Calculated properties

| crystal | case | method | remark | C_Q(¹⁷O) [MHz] | EFG asymmetry parameter η |
|---|---|---|---|---|---|
| reduced-density amorphous InGaZnO₄ (ρ = 5.24 g cm⁻³) | O atom (bonded to 1 In and 3 Zn; 2.81 Å from the defect) at an O vacancy with one H 2.1 Å away (charge -1; as H on metal; the missing O was bonded to 2 Ga and 1 Zn; the metals nearest to the vacant site are Ga at 1.4 Å, Ga at 1.4 Å, Zn at 1.9 Å, Ga at 3.8 Å and In at 3.8 Å) | r2SCAN | such values missed their lab check; a learned potential made the glass; metals trap two of the electrons, and in HSE06 such forms are almost never as stable as charge +1 | 1.02 | 0.84 |